r2SCAN predicts that the Ba-La-Pt-Sn compound BaLa2Pt3Sn3 (R32, No. 155) (remark: doubtful: the cell and its end members may not have kept one structure) has a ΔH_mix relative to BaPtSn (P-6m2) and LaPtSn (P-6m2) of 36.16 meV atom⁻¹.